Within HSE06, a germanium atom occupying a carbon lattice site (Ge_C) in 4H-silicon carbide (space group P63mc, hexagonal) (on the 2b site with 4 Si neighbours at a mean 1.88 Å) is found to have a lowest stable charge of 0.00 e.
Within HSE06, a substitutional copper impurity (Cu_Ge) in germanium-I (remark: a further charge may be stable; a charge may not be stable; this method missed its lab check) is found to have a lowest stable charge of -3 e.
A beryllium atom occupying a scandium lattice site (Be_Sc) in ordered Sc0.125Al0.875N (space group Cm, monoclinic) (an ordered alloy) was studied in DD-RSH-CAM (remark: a lower state may be missing; a further charge may be stable; this method missed its lab check), where its lowest stable charge equals -1 e.
Within HSE06, Ta on Ga's site in zinc-blende GaP (space group F-43m) is found to have a lowest stable charge of -1 e.
Within r2SCAN with HSE06 band edges, a ruthenium atom occupying an yttrium lattice site (Ru_Y) in YAG (YAG) (remark: a charge may not be stable; the carriers may be the host's own) is found to have a lowest stable charge of -3 e.
A nitrogen interstitial (N_i) in alpha-quartz silica was studied in r2SCAN with HSE06 band edges (remark: a lower state may be missing; a further charge may be stable), where its lowest stable charge equals -3 e.
Within DD-RSH-CAM, a tantalum atom occupying an antimony lattice site (Ta_Sb) in rhombohedral antimony telluride (remark: a further charge may be stable; this method missed its lab check) is found to have a lowest stable charge of 0.00 e.
Interstitial C in rhombohedral Bi2Te3 (space group R-3m) was studied in r2SCAN+rVV10 with HSE06 band edges (remark: a lower state may be missing; a further charge may be stable; this method missed its lab check), where its lowest stable charge equals -2 e.
Interstitial W in HfZrO4 (space group Cmmm) was studied in DD-RSH-CAM (remark: a lower state may be missing; the carriers may be the host's own; a charge may not be stable; this method missed its lab check), where its lowest stable charge equals -4 e.
Interstitial Cl in MgAl2O4 spinel (space group Fd-3m) was studied in HSE06 (remark: a lower state may be missing; a further charge may be stable; the guest may have taken a host atom's site; this method missed its lab check), where its lowest stable charge equals -1 e.
A cobalt interstitial (Co_i) in corundum-type gallium oxide was studied in r2SCAN with HSE06 band edges (remark: a lower state may be missing; a further charge may be stable), where its lowest stable charge equals 0.00 e.
Within HSE06, a cerium atom occupying a silicon lattice site (Ce_Si) in β-silicon nitride (space group P63/m, hexagonal) (remark: a charge may not be stable; the carriers may be the host's own; not checked against measurements) is found to have a lowest stable charge of -3 e.
Within DD-RSH-CAM, a lead atom occupying a tungsten lattice site (Pb_W) in 2H-tungsten diselenide (space group P63/mmc, hexagonal) is found to have a lowest stable charge of -2 e.
Er at the Sn position in rutile SnO<sub>2</sub> was studied in DD-RSH-CAM (remark: a lower state may be missing; a further charge may be stable; this method missed its lab check), where its lowest stable charge equals -1 e.
A gold atom occupying a silicon lattice site (Au_Si) in sinoite (disilicon dinitride oxide) was studied in DD-RSH-CAM (remark: a further charge may be stable), where its lowest stable charge equals -5 e.
Within r2SCAN+rVV10 with HSE06 band edges, a silver atom occupying a tungsten lattice site (Ag_W) in tungstenite (tungsten disulfide) (space group P63/mmc, hexagonal) (remark: a lower state may be missing) is found to have a lowest stable charge of -2 e.
Within r2SCAN with HSE06 band edges, a sodium atom occupying a silicon lattice site (Na_Si) in ordered Ge0.25Si0.75 (space group P-4m2, tetragonal) (an ordered alloy, on the 2g site with 2 Si + 2 Ge neighbours at a mean 2.38 Å) (remark: a charge may not be stable; a further charge may be stable; this method missed its lab check) is found to have a lowest stable charge of -2 e.
Within DD-RSH-CAM, interstitial N in monoclinic ZrO2 (space group P21/c) (remark: a lower state may be missing; the guest may have taken a host atom's site; a further charge may be stable; this method missed its lab check) is found to have a lowest stable charge of -3 e.
Within DD-RSH-CAM, a substitutional rhenium impurity (Re_Si) in diamond cubic silicon (space group Fd-3m, cubic) is found to have a lowest stable charge of -1 e.
A ruthenium atom occupying a lithium lattice site (Ru_Li) in ferroelectric lithium tantalate (space group R3c, rhombohedral) was studied in r2SCAN with HSE06 band edges (remark: a further charge may be stable), where its lowest stable charge equals -1 e.
Within DD-RSH-CAM, a strontium atom occupying an yttrium lattice site (Sr_Y) in cubic yttrium oxide (space group Ia-3, cubic) (on the 8a site with 6 O neighbours at a mean 2.28 Å) (remark: a lower state may be missing; a further charge may be stable; this method missed its lab check) is found to have a lowest stable charge of -1 e.
A ruthenium interstitial (Ru_i) in 2H-molybdenum diselenide (space group P63/mmc, hexagonal) was studied in r2SCAN+rVV10 with HSE06 band edges (remark: a lower state may be missing; a charge may not be stable), where its lowest stable charge equals -2 e.
A gadolinium atom occupying a lanthanum lattice site (Gd_La) in hexagonal lanthanum oxide was studied in DD-RSH-CAM (remark: a further charge may be stable), where its lowest stable charge equals -1 e.
Interstitial Cr in trigonal Te (space group P3121) was studied in r2SCAN+rVV10 with HSE06 band edges (remark: a lower state may be missing; a further charge may be stable; this method missed its lab check), where its lowest stable charge equals 0.00 e.